Cr2MoO8 (chromium molybdenum oxide) (space group Cm) by r2SCAN+U+rVV10 shifted to the HSE06 gap => onset of direct absorption at 1 per μm 2.76 eV, calculated onset above band gap 0.05 eV, onset of direct absorption at 10 per μm 2.86 eV, direct absorption at 589 nm 0.00 per μm, efficiency of an ideal solar cell 0.5 μm thick by direct absorption 7.6 %
Mg3AgZn intermetallic (space group Pmmn) by r²SCAN => mean Bader basin volume (Mg) 8.0 Å³, mean Bader basin volume (Ag) 38.7 Å³, mean Bader basin volume (Zn) 35.1 Å³
Mg3RhGa3 intermetallic (space group C2/m) by r²SCAN => reflectance (450 nm) 64 %, reflectance (550 nm) 63 %, reflectance (633 nm) 66 %, reflectance (650 nm) 67 %
La5Si2As (space group I4/mcm) by r²SCAN => electrons per atom (filled shells, La 5d) 2.2, band centre from the Fermi level (filled shells, La 5d) -1.65 eV, electrons per atom (filled shells, La 4f) 0.1, band centre from the Fermi level (filled shells, La 4f) -1.41 eV, electrons per atom (filled shells, Si 3p) 2.8, band centre from the Fermi level (filled shells, Si 3p) -2.15 eV